Simulation summary

HSE06 on r²SCAN geometries run on amorphous InGaZnO4 of low density (5.24 g/cm³), In atom (bonded to 4 O and 1 H; to 5 O without the defect; 1.90 Å from the defect) at an O vacancy holding one H (charge +1; as H on metal; the missing O was bonded to 2 In and 1 Ga; nearest metals In at 2.0 Å, Ga at 2.0 Å, In at 2.1 Å, Ga at 3.0 Å and In at 3.5 Å) (remark: such values missed their lab check, which had only other elements; a learned potential made the glass) finished: quadrupole coupling C_Q of ¹¹⁵In = 299 MHz